DFT results

RPBE//r2SCAN+rVV10 predicts that the reaction In (adatom) + Al (top layer) → In (top layer) + Al (adatom) (an adatom's exchange into the top layer) on clean AlAs (110) (1.36 nm² simulation cell) (remark: not checked against measurements) has an activation barrier of 1.57 eV and a reverse barrier of 0.39 eV.

CCSD(T)//ωB97X-D3(BJ) predicts that dissociative ionization of gas-phase SnHF by electron impact to give SnF⁺ + H + 2e⁻ (remark: not checked against measurements) has a thermochemical threshold energy at 0 K of 9.80 eV.

PBEsol ΔSCF on r2SCAN+rVV10 geometries predicts that a surface Ga atom (bonded to 3 N, and to O of the adsorbate; 0.1 Å below the adsorbate-free surface's top heavy atom) beside reacted acetic acid (split into C2H3O2 (on Ga) and H (on N)) on pristine GaN (10-10) facet (coverage = 1.01/nm2) (remark: its lab check passed, but had no case like this; other products may be lower) has a core-level Ga 2p3/2 binding-energy shift (relative to the substrate's own line) of 0.80 eV.

HSE06 on r2SCAN geometries predicts that a Ga atom (bonded to 5 O; 4.00 Å from the defect) at interstitial H (charge +1; as a hydroxyl; nearest metals Zn at 2.5 Å, Ga at 2.6 Å, In at 2.6 Å, Zn at 2.9 Å and In at 3.1 Å) in amorphous InGaZnO4 (cooled at 270 K/ps) (remark: such values missed their lab check; a learned potential made the glass; the sign means little, as η is near 1) has a quadrupole coupling C_Q of ⁷¹Ga of -16.3 MHz.

one-shot HSE06 on r2SCAN+rVV10 orbitals and geometries gives a freestanding ZrO2 membrane with (111) faces and 10 cation layers, derived from the polar oIII polymorph (Pca2_1) (bulk polarization along c, pristine surfaces) (remark: this method missed its lab check; the k-mesh can miss a band edge) an ionisation energy (from the bulk band edge, polarization's positive face) of 6.50 eV and an ionisation energy (from the bulk band edge, polarization's negative face) of 9.80 eV.

r2SCAN+rVV10 gives a surface Ru atom (bonded to 9 Ru, and to O and Ru of the adsorbate; 0.1 Å above the adsorbate-free surface's top heavy atom; one of 2 alike) beside reacted RuO4 (split into O2Ru (on Ru) and 2 × O (on Ru)) on bare (0001)-oriented ruthenium surface (coverage = 0.99/nm2) (remark: other products may be lower) a shortest bond length Ru-Ru of 2.60 Å, a longest bond length Ru-Ru of 2.86 Å, a bond length Ru-O (to the adsorbate) of 2.02 Å and a bond length Ru-Ru (to the adsorbate) of 2.50 Å.

DFT (r2SCAN) gives a Ga atom (neighbours O at 1.84, 1.95, 1.96 and 1.98 Å; H at 1.76 Å; nearest metal In at 2.95 Å; 1.76 Å from the defect) at an O vacancy holding one H (charge +1; as H on metal; the missing O was bonded to 1 In and 2 Ga; nearest metals Ga at 2.1 Å, In at 2.3 Å, Ga at 2.7 Å, Ga at 3.3 Å and In at 3.5 Å) in indium gallium oxide (amorphous, 3 In per 1 Ga) (remark: such values missed their lab check; a learned potential made the glass) a quadrupole coupling C_Q of ⁷¹Ga of 11.2 MHz and a field-gradient asymmetry η of 0.36.

DFT (r2SCAN) predicts that wurtzite-type GaN with boron substituted on 16.7% of the cation sites (film orientation (0001), biaxial strain 0%, one Ga40B8N48 SQS, switching path: uniform, via layered hexagonal) has a spontaneous polarization (half the charge switched along c) of 141.3 μC/cm².

scalar-relativistic r2SCAN gives the isolated neutral Y–Ir diatomic system (lowest-energy electronic solution found, interaction potential in units of the bare nucleus–nucleus Coulomb energy) (remark: not checked against measurements; lacks spin-orbit coupling, which matters here) a screening function (1.8 Å apart) of -0.000110 and a screening function (2 Å apart) of -0.000243.

PBEsol (partly with r2SCAN force constants) + T-matrix and Boltzmann transport predicts that the point defect N_Ge in diamond-cubic Ge (-1 charge state, 1 × 10²⁰ defects per cm³, excluding phonon scattering by free carriers) (remark: the same calculation in r2SCAN missed its lab check on dopants that give free carriers; from a small supercell, whose images affect the defect strongly; the host's gap nearly or wholly closes in this functional; the force constants are rough) has a lattice thermal conductivity at 300 K (free paths limited by boundaries to 20 nm) of 6.20 W/(m K), a lattice thermal conductivity at 300 K (free paths limited by boundaries to 100 nm) of 12.2 W/(m K) and a lattice thermal conductivity at 300 K (free paths limited by boundaries to 1000 nm) of 21.5 W/(m K).

ωB97M-V//ωB97X-D3(BJ) gives the gas-phase reaction e + SiF(SH) → SH⁺ + SiF + 2e (remark: not checked against measurements) a thermochemical threshold energy at 0 K of 14.19 eV.

r2SCAN ΔSCF on r2SCAN+rVV10 geometries predicts that a C atom (in a molecule with no bond to the surface; bonded to 3 H and C; one of 2 alike) of intact adsorbed acetylacetone (enol) on SiO2(101) (α-cristobalite, single SiOH: 4.9 nm⁻²) (coverage = 0.61/nm2) (remark: not checked against measurements) has a core-level C 1s binding-energy shift (relative to C bonded to 3 H and C in gaseous Hacac, 1.50 Å from its heavy neighbour) of -0.02 eV, an initial-state part of the C 1s shift (relative to C bonded to 3 H and C in gaseous Hacac, 1.50 Å from its heavy neighbour) of 0.70 eV and a final-state (screening) part of the C 1s shift (relative to C bonded to 3 H and C in gaseous Hacac, 1.50 Å from its heavy neighbour) of -0.72 eV.

transition-state theory on rev-vdW-DF2//r2SCAN+rVV10 gives the reaction O-H* + Mo(cht)(CO)3 → O-Mo(CO)3(cht·H)* (Mo(cht)(CO)3 = tricarbonyl(cycloheptatriene)molybdenum) on amorphous Ta2O5 with 4.7 OH per nm² (1.27 nm² cell, gas at 10 Pa) (remark: this method missed its lab check on sticking probabilities; one patch of a glass that a learned potential made; the product can fall back, so it assumes a further step that takes 1 s; the saddle may be that of another motion; the slab has a lower form; with estimated vibrations) a log10 of the net rate per site in s⁻¹, ignoring competing reactions (150 °C) of -6.4, a log10 of the net rate per site in s⁻¹, ignoring competing reactions (250 °C) of -8.0, a log10 of the net rate per site in s⁻¹, ignoring competing reactions (350 °C) of -9.2 and a log10 of the net rate per site in s⁻¹, ignoring competing reactions (450 °C) of -10.0.

DFT (r2SCAN) gives an O atom (neighbours In at 2.05 Å (which has 5 O), In at 2.11 Å (6 O), In at 2.12 Å (6 O)) in amorphous In-Zn oxide (In:Zn = 5:1) (defect-free, quenched sample 1) (remark: not checked against measurements; a learned potential made the glass) an initial-state O 1s binding-energy shift (relative to its element's mean in the defect-free film) of -0.15 eV.

BEEF-vdW on rescaled rev-vdW-DF2 geometries predicts that Ir-doped Cu(111) (one substitutional dopant, site 4.1 Å below the surface) (remark: the same calculation in rev-vdW-DF2 missed its lab check on pure metals) has a substitution energy (Ir taken from solid Ir, Cu returned to solid Cu) of 0.19 eV.

DFT (r2SCAN) gives an O atom (bonded to 3 Ga; 2.88 Å from the defect) at an O vacancy holding one H (charge +1; as H on metal; the missing O was bonded to 2 Ga and 1 Zn; nearest metals Ga at 1.8 Å, Zn at 2.2 Å, Ga at 2.8 Å, Ga at 3.1 Å and Ga at 3.3 Å) in gallium zinc oxide (amorphous, 2 Ga per 1 Zn) (remark: not checked against measurements; a learned potential made the glass; without the cell's charged background, about 0.2 eV higher per unit of positive charge; with the core hole its sign may differ) an initial-state O 1s binding-energy shift (relative to its element's mean in the defect-free film) of 0.68 eV and an initial-state O 1s binding-energy shift (relative to the same atom without the defect) of -0.05 eV.

DLPNO-CCSD(T)/CBS//B3LYP-D4 plus ωB97M-V/SMD solvation gives the aqueous cleavage of the Si-N bond of Si(NH2)3-NHSiH3 (a cluster model of silicon nitride) by water (3 further explicit waters, in pure water, associative path) (remark: this method missed its lab check; the change with temperature is unreliable; ωB97M-V's Si-N barriers are far below those from measured etch rates) a log10 of the Eyring rate per bond in s⁻¹ (80 °C, in pure water) of -1.2 and a log10 of the Eyring rate per bond in s⁻¹ (160 °C, in pure water) of -0.1.

HSE06 on r2SCAN geometries gives 0.781 at.% Sb-substituted Ge (Fd-3m, impurity density 3.4×10²⁰ cm⁻³) (periodic arrangement of neutral dopant atoms, undoped bulk r2SCAN cell dimensions, without spin-orbit coupling, E_CBM evaluated at L) (remark: this method missed its lab check; the band edge that is followed isn't the host's outermost in this method) a calculated change in the band gap on doping (between the host-like band edges) of -0.015 eV.

r2SCAN+rVV10 gives AlN(0001), with NH2 on three in four of the top Al atoms and NH3 on the rest, after replacing 3.0 NH2 per nm² by Br (1.00 nm² cell) (remark: a rebuilt layer, which a real surface needn't reach; from a provisional projection; the polar slab has an unscreened field) a mean ICOHP of the intact back bonds to N before the modification (surface Al bonded to 1 Br of the added atoms) of -5.72 eV and a mean ICOHP of the intact back bonds to N after the modification (surface Al bonded to 1 Br of the added atoms) of -5.73 eV.

ωB97M-V/SMD//B3LYP-D4 with no outer waters gives [Fe(C2H7O7P2)(OH)(H2O)4]⁺(aq) (octahedral, sextet, ligand bound by 1 phosphoryl O, protonated at alcohol O and phosphoryl O ×3; ligand, in any protonation state: 1-hydroxyethane-1,1-diphosphonate) an intrinsic atomic orbital charge on Fe of 1.94 e, an intrinsic atomic orbital charge on the 1-hydroxyethane-1,1-diphosphonate ligand of -0.84 e, a mean intrinsic atomic orbital charge per water ligand of 0.10 e, an intrinsic atomic orbital charge on the hydroxide ligand of -0.50 e, an intrinsic atomic orbital charge on the most positive H of 0.446 e and a spin population on Fe of 4.34.

PBE0-D3(BJ)//ωB97X-D3(BJ) gives gaseous WO2Cl⁻ (singlet, anion of: chlorodioxotungsten) an electronic energy of the triplet relative to the singlet of 0.37 eV.

r2SCAN on HSE06 geometries gives the point defect Sb_Si in Si2N2O (Cmc21, #36) (charge 0, spin 1/2, about C1 symmetry, nucleus: Si with 1 O at 1.64 Å and 3 N at 1.71 to 1.73 Å, 3.09 Å from the atom with the most spin) a net spin on the atom (in its Voronoi cell) of 0.000 electrons.

LC-ωPBE-D3(BJ)/SMD//B3LYP-D4 predicts that cleavage by OH⁻ in water of the Si–N bond of a corner Si(NH2)-NH unit in the silicon nitride cage cluster Si4(NH)6 with its remaining corners capped by H (plus 3 explicit H2O, etchant conc. 1 M, proceeding associatively) (remark: this method missed its lab check; ωB97M-V's Si-N barriers are far below those from measured etch rates) has a Gibbs energy barrier at 25 °C (largest rise from the reactants or any minimum reached first) of 55.1 kJ/mol and a log10 of the Eyring rate per bond in s⁻¹ (25 °C, 1 mol/L of etchant) of 3.1.

r2SCAN ΔSCF on r2SCAN+rVV10 geometries predicts that a surface O atom (bonded to H and 2 Hf; 0.3 Å below the adsorbate-free surface's top heavy atom) beside the adsorbed product of the step O-H* + Hf(OtBu)4 → O-Hf(OtBu)3* + tBuOH on OH-terminated m-HfO2(-111) (terminal OH: 2.3 nm⁻², bridging OH: 2.3 nm⁻²) (coverage = 0.76/nm2) (remark: its lab check passed, but had no case like this; the product may have lower forms) has a core-level O 1s binding energy (from the vacuum level of the adsorbate-free surface, calibrated to one measured line) of 536.25 eV, a core-level O 1s binding-energy shift (relative to the substrate's own line) of 1.04 eV, an initial-state part of the O 1s shift (relative to the substrate's own line) of 0.20 eV and a final-state (screening) part of the O 1s shift (relative to the substrate's own line) of 0.84 eV.

rev-vdW-DF2 gives the C_W defect 3.1 Å beneath the Si-terminated surface of tetragonal WSi2(112) (optimized geometry has C off its nominal site) (remark: this method missed its lab check on pure metals; a host atom moved far off its site; metastable, as a structure with a displaced host atom lies lower) a substitution energy (C taken from gaseous CH4 minus 2 H2, W returned to solid W) of 5.30 eV.

LDA on r2SCAN+rVV10 geometries gives a vacancy of O at the 180° domain wall on (010) in polar orthorhombic (Pca21) Hf0.5Zr0.5O2 (with the tetragonal pattern kept and the polar layers in register, cations ordered in planes that alternate along c, at +1% biaxial strain across the polar axis, charge 0, defect at (0.25, 0.75, 0.25) of the non-polar parent's cell, 3-fold O site, one defect per 53 Å² of wall, wall moving with oxygen staying in its cation tetrahedron) (remark: not checked against measurements) a barrier for the wall to step through the defect (easier direction) of 0.058 eV, a barrier for the wall to step through the defect (harder direction) of 0.067 eV, a highest overall climb for the wall to pass the defect (easier direction) of 0.189 eV, a highest overall climb for the wall to pass the defect (harder direction) of 0.198 eV and a barrier for the same area of wall without the defect of 0.138 eV.

binary-encounter-Bethe (BEB) theory on Hartree-Fock orbitals with an ωB97M-V threshold predicts that gaseous Si(NHMe) (name: (methylamido)silicon) (remark: not checked against measurements) has a total electron-impact ionization cross section at 8 eV of 0.472 Å², a total electron-impact ionization cross section at 10 eV of 1.04 Å², a total electron-impact ionization cross section at 12 eV of 1.78 Å², a total electron-impact ionization cross section at 15 eV of 2.96 Å², a total electron-impact ionization cross section at 20 eV of 4.85 Å² and a total electron-impact ionization cross section at 30 eV of 7.35 Å².

optB88-vdW//rev-vdW-DF2 gives Rh(211): cyclo[CCH2CH2CHCHCH2CHCH]* → cyclo[CCCH2CH2CHCHCH2CH]* + H* (remark: the same calculation in rev-vdW-DF2 missed its lab check) an activation barrier from the adsorbed reactant of 0.72 eV.

DFT-PBEsol gives Al0.67Sc0.33N:Ga (8.33 cat%), layered hexagonal structure with the layers fixed flat (zero external stress, random alloy modelled by one Al28Sc16Ga4N48 SQS) a lattice constant a of 3.437 Å and a lattice constant c of 4.299 Å.

hybrid DFT (HSE06) predicts that the point defect W_i in zinc-blende BN (remark: a lower state may be missing; not converged with the cell's size; this method missed its lab check on levels) has a zero phonon line (electron capture at charge +1) of 3.37 eV, a relaxation energy (electron capture at charge +1) of 0.50 eV, a mean phonon energy (electron capture at charge +1) of 135 meV, a lower bound on the Huang Rhys factor (electron capture at charge +1) of 3.7, a classical barrier to nonradiative capture (electron capture at charge +1) of 4.08 eV and an emission peak if radiative (electron capture at charge +1) of 2.87 eV.

DFT (LDA) predicts that rutile TiO2 with 2 Al for Ti and 1 O vacancy in 16 formula units (lowest arrangement found, (001) film at +2% biaxial strain, space group Cm, the ideal rutile cell's axes a ≤ b) (remark: the same calculation in PBEsol on the r2SCAN+rVV10 structure missed its lab check; the rutile cell can't hold a distortion that may lower it) has an optical permittivity along a of 6.09, an optical permittivity along b of 6.09 and an optical permittivity along c of 7.68.

PBEsol + Boltzmann transport with a constant mean free path predicts that Sr3Li4Sb4 (Immm, #71) (crystal structure from r²SCAN, cell edges a, b, c in order of increasing length) (remark: the same calculation in r2SCAN missed its lab check; without dispersion, so weakly bound layers or chains may lie too far apart; a component's sign depends on the scattering that is assumed; so anisotropic that a polycrystal's value can lie far from the mean) has an ordinary weak-field Hall coefficient at 295 K (negative if electron-like) (field along a) of 46.4 ×10⁻¹⁰ m³/C, an ordinary weak-field Hall coefficient at 295 K (negative if electron-like) (field along b) of 127 ×10⁻¹⁰ m³/C, an ordinary weak-field Hall coefficient at 295 K (negative if electron-like) (field along c) of 23.0 ×10⁻¹⁰ m³/C and an ordinary weak-field Hall coefficient at 295 K (negative if electron-like) (averaged over directions) of 65.3 ×10⁻¹⁰ m³/C.